First-principles data

PET-MAD-S 1.6 (machine-learned potential) run on SnSi3CGe3 in Cm finished: average volume per atom = 20 Å3/atom
SevenNet-l3i5+D3(BJ) (machine-learned potential) run on ordered SnS1.75Se0.25 in Pm, -3% uniaxial deformation along [100] finished: average volume per atom = 23 Å3/atom